Computed values

According to GFN1-xTB (tight binding), TaW3S3Se5 (Pm) has a density of states within about 0.4 eV of the Fermi level of 0.394 states/eV per atom.

At the r2SCAN+D3(BJ) level, a Rh dopant on a Nb site (Rh_Nb) in 2H-niobium disulfide (on 1 of 8 sublattice sites) shows a density of states within about 0.4 eV of the Fermi level of 0.420 states/eV per atom.